compound & space group & functional & remark & result \\
\hline
ordered In0.75Ga0.25P0.75As0.25 & #38 & LDA & - & calculated widest gap near the Fermi level 0.232 eV; calculated gap between filled and empty levels 0.232 eV \\
Zn6Te5S & #157 & OFR2 & doubtful: it includes the strain energy of another functional's geometry & energy of mixing from ZnTe and ZnS in the P63mc structure 20.14 meV/atom \\